Simulation summary

At the r2SCAN level, L12 Pt3Ga (Pm-3m) (remark: metallic, and in good metals electrons carry most of the heat) shows a ratio of bulk modulus to shear modulus of 2.75, a longitudinal elastic wave velocity (v$_l$) of 4.43 km s⁻¹, a shear-wave speed c$_s$ of 2.19 km s⁻¹, an average sound velocity of 2.46 km s⁻¹, a T$_D$ of 297 K and a κ$_{min}$ of 0.81 W/m-K.

At the r2SCAN level, monoclinic LaCoGa (C2/m) (remark: metallic, and in good metals electrons carry most of the heat) shows a ratio of bulk modulus to shear modulus of 1.85, a longitudinal elastic wave velocity (v$_l$) of 3.76 km s⁻¹, a shear-wave speed c$_s$ of 2.10 km s⁻¹, an average sound velocity of 2.34 km s⁻¹, a T$_D$ of 257 K and a κ$_{min}$ of 0.60 W/m-K.

According to r2SCAN, orthorhombic La$_4$InSi$_3$ (Pmm2) (remark: metallic, and in good metals electrons carry most of the heat) has a ratio of bulk modulus to shear modulus of 1.64, a longitudinal elastic wave velocity (v$_l$) of 4.52 km s⁻¹, a shear-wave speed c$_s$ of 2.62 km s⁻¹, an average sound velocity of 2.91 km s⁻¹, a T$_D$ of 286 K and a κ$_{min}$ of 0.59 W/m-K.

According to r²SCAN+rVV10, La8GeSb3Te4 (R-3m) (remark: metallic, and in good metals electrons carry most of the heat) has a ratio of bulk modulus to shear modulus of 1.80, a longitudinal elastic wave velocity (v$_l$) of 4.02 km s⁻¹, a shear-wave speed c$_s$ of 2.27 km s⁻¹, an average sound velocity of 2.53 km s⁻¹, a T$_D$ of 232 K and a κ$_{min}$ of 0.45 W/m-K.

According to r²SCAN+U, orthorhombic K$_3$Fe$_2$O$_4$ (Fdd2) has a ratio of bulk modulus to shear modulus of 2.03, a longitudinal elastic wave velocity (v$_l$) of 5.72 km s⁻¹, a shear-wave speed c$_s$ of 3.12 km s⁻¹, an average sound velocity of 3.48 km s⁻¹, a T$_D$ of 411 K and a κ$_{min}$ of 1.0 W/m-K.

At the r2SCAN level, Ti5V (Amm2) (remark: metallic, and in good metals electrons carry most of the heat) shows a ratio of bulk modulus to shear modulus of 2.83, a longitudinal elastic wave velocity (v$_l$) of 5.77 km s⁻¹, a shear-wave speed c$_s$ of 2.83 km s⁻¹, an average sound velocity of 3.18 km s⁻¹, a T$_D$ of 368 K and a κ$_{min}$ of 0.96 W/m-K.

At the r2SCAN level, tetragonal La$_3$NbPd$_{12}$ (P4/mmm) (remark: metallic, and in good metals electrons carry most of the heat) shows a ratio of bulk modulus to shear modulus of 2.38, a longitudinal elastic wave velocity (v$_l$) of 4.46 km s⁻¹, a shear-wave speed c$_s$ of 2.32 km s⁻¹, an average sound velocity of 2.59 km s⁻¹, a T$_D$ of 296 K and a κ$_{min}$ of 0.75 W/m-K.

At the r²SCAN+U level, triclinic MgV$_4$O$_{10}$ (P$\bar{1}$) shows a ratio of bulk modulus to shear modulus of 1.96, a longitudinal elastic wave velocity (v$_l$) of 5.97 km s⁻¹, a shear-wave speed c$_s$ of 3.29 km s⁻¹, an average sound velocity of 3.67 km s⁻¹, a T$_D$ of 459 K and a κ$_{min}$ of 1.2 W/m-K.